DFT results

1. MgYPdAg (F-43m), (110) surface, 12.0 Å film: HSE06 calculated bandgap energy 0.00 eV